Simulation summary

crystal, symmetry, system, functional, surface energy [J/m²]
monoclinic potassium molybdenum oxide (KMo2O5), C2/m, (100)-oriented surface, r²SCAN, 0.21
trigonal sodium vanadium nitride (NaV3N4), P-3m1, (01-11)-oriented surface, r²SCAN, 0.82
BaSrPt, R-3m, (0001) surface, r2SCAN+rVV10, 0.30
triclinic TlCaPb2SnV3O12, P-1, (011)-oriented surface, r²SCAN, 0.34